Simulation summary

CuZr4Sc (space group P4/mmm)
functional: DFT-r2SCAN
mean Bader charge (Sc): 0.98 e
mean Bader charge (Zr): 0.15 e
mean Bader charge (Cu): -1.29 e

Ru2MgO6 (space group P-31m)
functional: DFT-r2SCAN
electrons per atom (filled shells, Ru 4d): 5.5
band centre from the valence band top (filled shells, Ru 4d): -4.42 eV
electrons per atom (filled shells, O 2p): 4.9
band centre from the valence band top (filled shells, O 2p): -3.54 eV

RuPbLi2F8 (space group C2/m)
functional: DFT-r2SCAN
electron density of states mass: 34 m_e
effective density of conduction states at 300 K: 4.9e+21 per cm³
distance to the next conduction band of its spin: 0.07 eV
hole mass: 18 m_e
hole density of states mass: 13 m_e
effective density of valence states at 300 K: 1.2e+21 per cm³

BaCu2Ge3O9·H2O (space group Cmcm)
functional: DFT-r2SCAN
energy above hull: 0.0 meV/atom
cohesive energy: 4.70 eV/atom
density: 5.10 g/cm³

PdRaO2 (space group Cmcm)
functional: DFT-r2SCAN
mean Bader basin volume (Ra): 28.5 Å³
mean Bader basin volume (Pd): 18.1 Å³
mean Bader basin volume (O): 14.0 Å³

AlIn2Au4Ba2 (space group I4/mmm)
functional: DFT-r2SCAN
permittivity at 633 nm (ε1): -8.7
permittivity at 633 nm (ε2): 11

SnAgKBr6 (space group P-31c)
functional: r²SCAN+rVV10
electrons per atom (filled shells, K 3p): 6.0
band centre from the valence band top (filled shells, K 3p): -12.66 eV
electrons per atom (filled shells, Ag 4d): 9.9
band centre from the valence band top (filled shells, Ag 4d): -1.85 eV
electrons per atom (filled shells, Sn 5s): 1.2
band centre from the valence band top (filled shells, Sn 5s): -8.08 eV

InCu2Zr2 (space group Cmmm)
functional: DFT-r2SCAN
mean Bader basin volume (Zr): 16.0 Å³
mean Bader basin volume (Cu): 16.6 Å³
mean Bader basin volume (In): 25.4 Å³